DFT results

crystal, symmetry, functional, result
rhombohedral Pt5Si2, No. 166, r2SCAN meta-GGA, crystal density 15.47 g/cm^3; cohesion energy 6.04 eV/atom; DOS(E_F) 0.33 per eV per atom
NaCdMoF6, P-31c, r²SCAN+U, crystal density 4.57 g/cm^3; energy relative to the most stable decomposition products 19 meV per atom
Mg3Au, I4/mmm, DFT (PBEsol), crystal density 6.02 g/cm^3; DOS(E_F) 0.27 per eV per atom
Li2SiN2, I-42d, r2SCAN meta-GGA, crystal density 2.53 g/cm^3; cohesion energy 4.60 eV/atom